Q: What does r2SCAN+rVV10 give for Rb3LiU3S8 (space group R-3m)?
A: The energy above hull (E_hull) is 36 meV per atom, the cohesive energy per atom is 4.82 eV per atom, the density is 4.79 g/cm^3 and the heat of formation with spin-orbit effects included is -1.707 eV per atom.

Task: estimate the r2SCAN result for tetragonal Ca2Cu3ZnGe4 (space group P-4m2).
Answer: n(Cu 3d) per atom summed over filled states 9.7, occupied Cu 3d band centre relative to EF -3.46 eV, n(Zn 3d) per atom summed over filled states 9.9, occupied Zn 3d band centre relative to EF -7.52 eV, n(Ge 4s) per atom summed over filled states 1.6 and occupied Ge 4s band centre relative to EF -8.61 eV

Task: estimate the r2SCAN+rVV10 result for Rb3Ge2Cl7 (space group I4/mmm).
Answer: mean Rb Bader volume 29.3 Å³, mean Ge Bader volume 15.1 Å³ and mean Cl Bader volume 32.7 Å³

Q: What does r2SCAN+rVV10 give for rhombohedral GeAs2Te4 (space group R-3m)?
A: The n(As 4p) per atom summed over filled states is 3.0, the centroid of the occupied As 4p PDOS (E_VBM = 0) is -4.33 eV, the n(Te 5s) per atom summed over filled states is 1.8, the centroid of the occupied Te 5s PDOS (E_VBM = 0) is -11.40 eV, the n(Te 5p) per atom summed over filled states is 4.1 and the centroid of the occupied Te 5p PDOS (E_VBM = 0) is -3.04 eV.